DFT results

Pd2Si (palladium silicide) (I4/mmm) | r2SCAN | superconducting critical temperature T_c at μ* = 0.10: 0.00 K | superconducting critical temperature T_c at μ* = 0.16: 0.00 K
Ge1 Sb1 Zr1 (P4/nmm) | PBEsol + spin-orbit coupling | superconducting critical temperature T_c at μ* = 0.10: 0.14 K | superconducting critical temperature T_c at μ* = 0.16: 0.00 K
rhombohedral phosphorus | r2SCAN | superconducting critical temperature T_c at μ* = 0.10: 1.8 K | superconducting critical temperature T_c at μ* = 0.16: 0.39 K
L12 LaPb3 (Pm-3m) | PBEsol + spin-orbit coupling | superconducting critical temperature T_c at μ* = 0.10: 4.3 K | superconducting critical temperature T_c at μ* = 0.16: 2.6 K
Au2 Si2 Y1 (I4/mmm) | PBEsol + spin-orbit coupling | superconducting critical temperature T_c at μ* = 0.10: 0.41 K | superconducting critical temperature T_c at μ* = 0.16: 0.00 K
Bi3 Sc4 Se1 (Cmmm) | PBEsol + spin-orbit coupling | superconducting critical temperature T_c at μ* = 0.10: 0.00 K | superconducting critical temperature T_c at μ* = 0.16: 0.00 K
Cu2 La2 Mg1 (P4/mbm) | r2SCAN | superconducting critical temperature T_c at μ* = 0.10: 4.1 K | superconducting critical temperature T_c at μ* = 0.16: 2.3 K
Ga4 Ni1 Y1 (Cmcm) | r2SCAN | superconducting critical temperature T_c at μ* = 0.10: 1.1 K | superconducting critical temperature T_c at μ* = 0.16: 0.25 K
Ni2 V1 Zn1 (P4/mmm) | r2SCAN | superconducting critical temperature T_c at μ* = 0.10: 0.00 K | superconducting critical temperature T_c at μ* = 0.16: 0.00 K
Al1 Rh2 Sc1 (Fm-3m) | r2SCAN | superconducting critical temperature T_c at μ* = 0.10: 0.00 K | superconducting critical temperature T_c at μ* = 0.16: 0.00 K
Ti2Ge3Si (C2221) | r2SCAN | superconducting critical temperature T_c at μ* = 0.10: 0.12 K | superconducting critical temperature T_c at μ* = 0.16: 0.00 K
Au4 Mg2 Y1 Zr1 (P4/mmm) | PBEsol + spin-orbit coupling | superconducting critical temperature T_c at μ* = 0.10: 2.7 K | superconducting critical temperature T_c at μ* = 0.16: 1.6 K
C8 Ta1 Ti7 (Fm-3m) | r2SCAN | superconducting critical temperature T_c at μ* = 0.10: 0.21 K | superconducting critical temperature T_c at μ* = 0.16: 0.00 K
As1 Hg1 Pd5 (P4/mmm) | PBEsol + spin-orbit coupling | superconducting critical temperature T_c at μ* = 0.10: 0.00 K | superconducting critical temperature T_c at μ* = 0.16: 0.00 K
TiP-type zirconium monoarsenide | r2SCAN | superconducting critical temperature T_c at μ* = 0.10: 0.00 K | superconducting critical temperature T_c at μ* = 0.16: 0.00 K
inverse perovskite Lu3InN | r2SCAN | superconducting critical temperature T_c at μ* = 0.10: 0.00 K | superconducting critical temperature T_c at μ* = 0.16: 0.00 K